Calculated properties

Formula	Symmetry	Functional	Remark	Result
V2NbTiN4	P3m1, trigonal	HSE	-	near-Fermi-level density of states (DOS, window half-width ≈ 0.2 eV) 0.320 states/eV per atom
CaO2	C2/c, monoclinic	SOGGA11-X	-	calculated band-gap energy 7.89 eV
ZnMg5O6	P-3m1, trigonal	r²SCAN	-	volume 9.4 Å³/atom
SnNbSeTe3	P3m1, trigonal	rVV10	doubtful: two programs disagree under rVV10	near-Fermi-level density of states (DOS, window half-width ≈ 0.2 eV) 0.900 states/eV per atom